Computed values

At the r2SCAN+rVV10 level, La2GaGe2 in C2/m shows an elongation of the equilibrium crystal shape of 1.05, a particle flatness (Wulff model) of 1.04, a proportion of the equilibrium particle surface occupied by the dominant facet type of 27 %, a Wulff-averaged surface energy of 1.02 J m-2, a 5 nm particle formation energy of -0.683 eV/atom and an equilibrium morphology sphericity of 0.92.

According to r2SCAN meta-GGA, MgOsO₄ in Cmmm has an elongation of the equilibrium crystal shape of 1.24, a particle flatness (Wulff model) of 1.06, a proportion of the equilibrium particle surface occupied by the dominant facet type of 46 %, a Wulff-averaged surface energy of 0.996 J m-2, a 5 nm particle formation energy of -1.642 eV/atom and an equilibrium morphology sphericity of 0.92.

According to r2SCAN meta-GGA, Ti3Ni4Al2 in P-3m1 has an elongation of the equilibrium crystal shape of 1, a particle flatness (Wulff model) of 1.03, a proportion of the equilibrium particle surface occupied by the dominant facet type of 25.2 %, a Wulff-averaged surface energy of 2.13 J m-2, a 5 nm particle formation energy of -0.334 eV/atom and an equilibrium morphology sphericity of 0.95.

At the r2SCAN meta-GGA level, Y4SnS2 in Cmcm shows an elongation of the equilibrium crystal shape of 1.15, a particle flatness (Wulff model) of 1.02, a proportion of the equilibrium particle surface occupied by the dominant facet type of 51 %, a Wulff-averaged surface energy of 0.898 J m-2, a 5 nm particle formation energy of -1.416 eV/atom and an equilibrium morphology sphericity of 0.89.

According to r2SCAN meta-GGA, HfMoGe in Pnma has an elongation of the equilibrium crystal shape of 1.06, a particle flatness (Wulff model) of 1.01, a proportion of the equilibrium particle surface occupied by the dominant facet type of 35 %, a Wulff-averaged surface energy of 2.14 J m-2, a 5 nm particle formation energy of -0.302 eV/atom and an equilibrium morphology sphericity of 0.94.

At the r2SCAN+rVV10 level, SrTe₂ in I4/mcm shows an elongation of the equilibrium crystal shape of 1, a particle flatness (Wulff model) of 1.13, a proportion of the equilibrium particle surface occupied by the dominant facet type of 44 %, a Wulff-averaged surface energy of 0.56 J m-2, a 5 nm particle formation energy of -1.195 eV/atom and an equilibrium morphology sphericity of 0.94.

At the r2SCAN+rVV10 level, Sc₃PbO in Pm3̄m shows an elongation of the equilibrium crystal shape of 1, a particle flatness (Wulff model) of 1, a proportion of the equilibrium particle surface occupied by the dominant facet type of 50 %, a Wulff-averaged surface energy of 1.072 J m-2, a 5 nm particle formation energy of -1.387 eV/atom and an equilibrium morphology sphericity of 0.95.

At the r2SCAN+rVV10 level, In₂BiSb in I4̄2d shows an elongation of the equilibrium crystal shape of 1.01, a particle flatness (Wulff model) of 1, a proportion of the equilibrium particle surface occupied by the dominant facet type of 54 %, a Wulff-averaged surface energy of 0.50 J m-2, a 5 nm particle formation energy of 0.026 eV/atom and an equilibrium morphology sphericity of 0.94.

According to r2SCAN meta-GGA, Sc₄O in Cmce (remark: with most of the surface rearranged) has an elongation of the equilibrium crystal shape of 1.06, a particle flatness (Wulff model) of 1.03, a proportion of the equilibrium particle surface occupied by the dominant facet type of 31 %, a Wulff-averaged surface energy of 1.295 J m-2, a 5 nm particle formation energy of -1.068 eV/atom and an equilibrium morphology sphericity of 0.95.

According to r2SCAN meta-GGA, CaFe₄B₄ in P4₂/n has an elongation of the equilibrium crystal shape of 1.41, a particle flatness (Wulff model) of 1, a proportion of the equilibrium particle surface occupied by the dominant facet type of 21 %, a Wulff-averaged surface energy of 2.28 J m-2, a 5 nm particle formation energy of -0.064 eV/atom and an equilibrium morphology sphericity of 0.95.

At the r2SCAN meta-GGA level, HfNb2C3 in P-3m1 shows an elongation of the equilibrium crystal shape of 1, a particle flatness (Wulff model) of 1.002, a proportion of the equilibrium particle surface occupied by the dominant facet type of 100 %, a Wulff-averaged surface energy of 1.66 J m-2, a 5 nm particle formation energy of -0.623 eV/atom and an equilibrium morphology sphericity of 0.81.

At the r2SCAN+rVV10 level, Hf₂Ti₂N₃ in C2/m shows an elongation of the equilibrium crystal shape of 1.06, a particle flatness (Wulff model) of 1.039, a proportion of the equilibrium particle surface occupied by the dominant facet type of 65 %, a Wulff-averaged surface energy of 2.09 J m-2, a 5 nm particle formation energy of -1.593 eV/atom and an equilibrium morphology sphericity of 0.84.